Simulation summary

| crystal | symmetry | system | method | remark | result |
|---|---|---|---|---|---|
| TaZn$_{3}$ | P$\bar{6}$m2 | on the lattice of TaAu3 | MS2 | - | density of states within about 0.2 eV of the Fermi level 0.542 states/eV per atom; mean Fermi velocity 5.116 10⁵ m/s |
| germanium disulfide (GeS$_{2}$) | P3$_{1}$21 | - | r²SCAN | without LO-TO splitting | top optical phonon 408 cm-1 |
| CuCdScS$_{3}$ | Cm | - | HSE06 | - | computed smallest direct gap 2.535 eV |
| Ti5Mo | P-3m1 | - | PBEsol | - | volume 16 Å³/atom |
| barium hafnium sulfide (BaHfS$_{3}$) | R$\bar{3}$c | - | MACE-MPA-0 (machine-learned potential) | without LO-TO splitting | top optical phonon 412 cm-1 |
| BaIr$_{2}$B$_{2}$ | Fddd | - | PBEsol | - | bulk modulus 168 GPa |
| In$_{2}$Al$_{2}$PAs$_{3}$ | P$\bar{4}$m2 | - | r²SCAN | - | computed smallest direct gap 1.373 eV |
| MgSc2Pd3 | P4/mmm | - | r²SCAN | - | energy of formation -0.9 eV/atom |
| HfTaTi$_{2}$N$_{4}$ | Cmmm | - | optB88-vdW | doubtful: it includes the strain energy of another functional's geometry | energy of formation -1.8 eV/atom |
| Ti$_{3}$In$_{2}$Al | P4/mmm | - | rMS-RPBEl | - | energy of formation -0.3 eV/atom |
| PbSi$_{7}$ | R3 | - | MS2 | - | computed band gap 0.0 eV |
| CsRbLi4F6 | Cmmm | - | r²SCAN | - | mean electron mass 0.57 m_e |
| Mg$_{4}$ZnS$_{4}$Te | I$\bar{4}$ | - | HSE06 | - | lowest optical phonon at the zone centre (negative if imaginary) 90.48 cm⁻¹ |
| HfPd$_{2}$ | Fmmm | - | LDA | - | density of states within about 0.4 eV of the Fermi level 0.536 states/eV per atom |
| LiAgTa$_{2}$O$_{6}$ | R3 | - | HSE06 | - | mean electron mass 0.91 m_e |
| Ge4S3Te | C2/m | - | r²SCAN | doubtful: the gap is so narrow that the bands may be inverted | hole mass (harmonic mean over directions) 0.042 m_e |